DFT results

Calculations on tetragonal Pt8Al in I4/mmm (-2% uniaxial strain along [001]) with SCAN yield an electronic DOS in a window of about ±0.2 eV centered on the Fermi energy of 0.842 states/eV per atom.
With r2SCAN meta-GGA, we obtain for tetragonal La5InSe4 in I4/m (+1% uniaxial strain along [110]) an electronic DOS in a window of about ±0.2 eV centered on the Fermi energy of 0.448 states/eV per atom, an E_strained − E_unstrained of 0.740 meV per atom and a σ (uniaxial, tension positive) of 0.812 GPa.
With vdW-DF2, we obtain for trigonal TlGeTe3 in P-31m an electronic DOS in a window of about ±0.2 eV centered on the Fermi energy of 0.464 states/eV per atom.
With r²SCAN+SOC, we obtain for cubic TaFe3 in Pm-3m an electronic DOS in a window of about ±0.2 eV centered on the Fermi energy of 0.849 states/eV per atom, a maximum local spin moment of 1.917 μB and a highest atom-resolved orbital moment m_L in absolute value of 0.090 μB.
Calculations on Co2GaGe in Fm-3m (on the lattice of Co2AlGe) with r2SCAN meta-GGA yield an electronic DOS in a window of about ±0.2 eV centered on the Fermi energy of 0.317 states/eV per atom, an average electron speed at the Fermi level of 6.359 10⁵ m/s, a spin polarization around the Fermi energy of 26.60 %, a Hill shear modulus of 66.75 GPa, a Hill-averaged Young's modulus of 180.7 GPa and an elastic tensor component C11 of 298.6 GPa.
With vdW-DF-C09, we obtain for orthorhombic RuNi4 in Immm (remark: doubtful: the average over energy may be far from the value at the Fermi level itself, and can even change the other way) an electronic DOS in a window of about ±0.2 eV centered on the Fermi energy of 1.613 states/eV per atom.
With r2SCAN meta-GGA, we obtain for Rh4CuAl5 in P4/mmm (-1.2% biaxial strain in the (001) plane) (remark: doubtful) an electronic DOS in a window of about ±0.2 eV centered on the Fermi energy of 0.213 states/eV per atom.
With DFT (PBEsol), we obtain for orthorhombic Ti3Ir2NiPb2Si in Amm2 (on the lattice of Ti3Ir2NiGa2Si) an electronic DOS in a window of about ±0.2 eV centered on the Fermi energy of 0.830 states/eV per atom.
Calculations on tetragonal scandium dioxide in I4_1/amd with r2SCAN meta-GGA yield an electronic DOS in a window of about ±0.2 eV centered on the Fermi energy of 1.447 states/eV per atom and an energy difference ΔE with respect to the C2/m phase of 517.2 meV per atom.
Calculations on cubic PdCd in Pm-3m with PBEsol+SOC yield an electronic DOS in a window of about ±0.2 eV centered on the Fermi energy of 0.407 states/eV per atom.
Calculations on AgCu2Br4 in P-42m (at 1 GPa) with DFT (PBEsol) yield an electronic DOS in a window of about ±0.2 eV centered on the Fermi energy of 0.880 states/eV per atom.
Experiment gives unstrained CoFe (Pm-3m) an ordered moment of 2.9 μB (for Fe). With WC, we obtain for B2 CoFe in Pm-3m (-0.8% uniaxial strain along [001]) an electronic DOS in a window of about ±0.2 eV centered on the Fermi energy of 0.820 states/eV per atom, an average electron speed at the Fermi level of 3.656 10⁵ m/s, a spin polarization around the Fermi energy of -61.82 % and a maximum local spin moment of 2.730 μB.
With rSCAN, we obtain for tetragonal Nd2Ir3RhGe4 in P-4m2 (at 5 GPa) an electronic DOS in a window of about ±0.2 eV centered on the Fermi energy of 0.497 states/eV per atom.
With r2SCAN meta-GGA, we obtain for tetragonal ZrMoNi2Si4 in P4mm an electronic DOS in a window of about ±0.2 eV centered on the Fermi energy of 0.692 states/eV per atom.
Calculations on ZrNbC2 in P-6m2 (at 5 GPa) with mBEEF yield an electronic DOS in a window of about ±0.2 eV centered on the Fermi energy of 0.475 states/eV per atom and an average electron speed at the Fermi level of 4.745 10⁵ m/s.
With AM05, we obtain for tetragonal HfZr2In in P4/mmm an electronic DOS in a window of about ±0.2 eV centered on the Fermi energy of 0.773 states/eV per atom.